Calculated properties

| crystal | case | functional | remark | oxygen-17 quadrupolar coupling C_Q [MHz] | EFG asymmetry parameter η |
|---|---|---|---|---|---|
| gallium zinc oxide (amorphous, 1 Ga per 2 Zn) | O atom (bonded to 1 Ga and 3 Zn; 3.30 Å from the defect) at an O vacancy (charge +2; the missing O was bonded to 3 Zn; nearest metals Zn at 1.8 Å, Zn at 1.9 Å, Ga at 3.0 Å, Ga at 3.1 Å and Ga at 3.2 Å) | r²SCAN | such values missed their lab check; a learned potential made the glass; includes a lasting rearrangement of the glass | -1.92 | 0.50 |